Sc3Ru3ZnGa8 in Pm-3m, no. 221, distant pair by DFT-PBEsol (remark: doubtful: the cell, or its vacuum, may be too small for this result) => pairwise interaction energy ΔE_int (positive = repulsive) 0.271 eV
In4Al7GeP12 in P1, close pair by MACE-MPA-0+D3(BJ) (machine-learned potential) => pairwise interaction energy ΔE_int (positive = repulsive) 0.188 eV
Ta8Nb2C7S in Cm, no. 8, two dopants in close proximity by DFT-HSE06 (remark: doubtful: it includes the strain energy of another functional's geometry) => pairwise interaction energy ΔE_int (positive = repulsive) -0.606 eV
Ru2Zn11In in C2, far pair by OFR2 (remark: doubtful: it includes the strain energy of another functional's geometry) => pairwise interaction energy ΔE_int (positive = repulsive) -0.007 eV
Nb9Pd25Au2 in Immm, middle pair by PET-OMAD-S (machine-learned potential) => pairwise interaction energy ΔE_int (positive = repulsive) -0.007 eV
Hg3Zn12S3As2Se10 in Cm, no. 8, two dopants in close proximity by DFT-r2SCAN (remark: doubtful) => pairwise interaction energy ΔE_int (positive = repulsive) -0.224 eV
RuNi3InSi7 in Cmc21, far pair by optPBE-vdW (remark: doubtful: it includes the strain energy of another functional's geometry) => pairwise interaction energy ΔE_int (positive = repulsive) -0.251 eV
Sc3Ir6Al2Ga19 in C2, no. 5, two dopants in close proximity by r2SCAN+SOC (remark: doubtful: it includes the strain energy of another functional's geometry) => pairwise interaction energy ΔE_int (positive = repulsive) -0.303 eV
Hg2B23P10As10Sb5 in P1, close pair by CHGNet 0.3.0 (machine-learned potential) => pairwise interaction energy ΔE_int (positive = repulsive) -0.461 eV
La6Pd9Au3Si2Sb10 in C222, no. 21, two dopants in close proximity by mBEEF (remark: doubtful: it includes the strain energy of another functional's geometry) => pairwise interaction energy ΔE_int (positive = repulsive) -0.326 eV
Mg5SbZn3S9 in P1, no. 1, two dopants in close proximity by DFT (LDA) (remark: doubtful: it includes the strain energy of another functional's geometry) => pairwise interaction energy ΔE_int (positive = repulsive) -1.407 eV
W9Mo2Si16 in P1, no. 1, distant pair by TM (remark: doubtful: it includes the strain energy of another functional's geometry) => pairwise interaction energy ΔE_int (positive = repulsive) -0.640 eV
Ta2Fe7NiRh2 in P2_1, no. 4, intermediate defect pair by CHGNet 0.3.0 (machine-learned potential) => pairwise interaction energy ΔE_int (positive = repulsive) -0.009 eV
Y7LuAsP3Te4 in Cm, close pair by DFT-HSE06 (remark: doubtful: it includes the strain energy of another functional's geometry) => pairwise interaction energy ΔE_int (positive = repulsive) 0.007 eV
Rh6Sn6SbS5 in P1, no. 1, two dopants in close proximity by DFT (LDA) (remark: doubtful: it includes the strain energy of another functional's geometry) => pairwise interaction energy ΔE_int (positive = repulsive) -0.265 eV
Ca6Ag5PdAl9 in Cm, no. 8, two dopants in close proximity by DFT-r2SCAN (remark: doubtful) => pairwise interaction energy ΔE_int (positive = repulsive) -0.129 eV